Computed values

Ru7Ni3 (Amm2), +0.8% biaxial strain in the (100) plane
functional: PBE
density of states N(E) averaged over approximately EF ± 0.2 eV: 1.199 states/eV per atom
elastic strain energy: 2.677 meV per atom
mean in-plane stress (negative in compression): 4.244 GPa

AlGaPAs (Pmc21, #26), at 0.5 GPa
functional: HSE06@PBE
theoretical Eg^dir: 2.024 eV